Calculated properties

Crystal	Space group	Case	measured	Functional	Result
SrPSe3	P21/c	Bi substituting for Se (site 2 of 3), 1 in 24	-	HSE06	calculated widest band gap in the vicinity of the Fermi level 1.231 eV; calculated energy gap between occupied and unoccupied states 0.903 eV; total magnetic moment per cell 1 Bohr magnetons; largest atomic spin magnetic moment 0.270 Bohr magnetons
Ge	P4_2/mnm	-	Ge (cubic, Fd-3m): density = 5.323 g/cm³ (298 K)	HSE06	unit-cell parameter a 5.593 Å; lattice parameter c 10.02 Å; density 4.617 g/cm^3; nearest-neighbor distance averaged over all atoms 2.463 Å; smallest separation between two non-hydrogen atoms 2.463 Å